Computed values

Si doped with 7.5×10¹⁴ cm⁻³ B under −0.1% strain / VASP (PBEsol) (remark: the next with an even envelope) / splitting to the next level 5.25 meV
InP subjected to +0.45% strain with Cd impurities at a density of 1×10¹³ cm⁻³ / VASP (r2SCAN) (remark: the next with an even envelope) / splitting to the next level 21.0 meV